Calculated properties

crystal, space group, case, functional, remark, result
wolframite-type gallium orthotantalate, -, "Ta vacancy, at the defect's most favorable μ limit", r2SCAN with HSE06 band edges, further charges may be stable, formation energy in the +3 charge state with the Fermi level at the valence band maximum 3.92 eV; formation energy in the +2 charge state with the Fermi level at the valence band maximum 4.90 eV; formation energy in the +1 charge state with the Fermi level at the valence band maximum 6.24 eV; formation energy in the 0 charge state with the Fermi level at the valence band maximum 7.42 eV; formation energy in the -1 charge state with the Fermi level at the valence band maximum 9.46 eV; formation energy in the -2 charge state with the Fermi level at the valence band maximum 12.52 eV
AsCaMgSbSr, Cmc2_1, "La atom occupying a Ca lattice site, at the defect's most favorable μ limit", r2SCAN+rVV10 with HSE06 band edges, -, formation energy in the +1 charge state with the Fermi level at the valence band maximum -0.46 eV; formation energy in the 0 charge state with the Fermi level at the valence band maximum 1.08 eV